compound  case  method  remark  molecular E_ads, negative for exothermic adsorption [eV]
methylated amorphous SiO2 with 2.8 Si-CH3/nm² and 1.4 OH/nm² (model of SiOCH)  B2H6 adsorbed, lateral cell area: 1.45 nm²  rev-vdW-DF2//r2SCAN+rVV10  not checked against measurements; one patch of a glass that a learned potential made; the slab may have a lower form  -0.40